DFT results

Pt2Fr3O4 (space group Cmcm) was studied in r2SCAN, where its mean Bader basin volume (Fr) equals 37.1 Å³, its mean Bader basin volume (Pt) equals 21.4 Å³ and its mean Bader basin volume (O) equals 13.7 Å³. MgZr2C (space group P63/mmc) was studied in r2SCAN, where its mean Bader basin volume (Mg) equals 16.0 Å³, its mean Bader basin volume (Zr) equals 22.6 Å³ and its mean Bader basin volume (C) equals 15.3 Å³. SnInLi2 (space group Pmmn) was studied in r2SCAN, where its mean Bader basin volume (Li) equals 3.9 Å³, its mean Bader basin volume (In) equals 32.9 Å³ and its mean Bader basin volume (Sn) equals 39.3 Å³. Ta2BaO6 (space group P4/mmm) was studied in r2SCAN, where its mean Bader basin volume (Ba) equals 19.7 Å³, its mean Bader basin volume (Ta) equals 9.2 Å³ and its mean Bader basin volume (O) equals 14.3 Å³.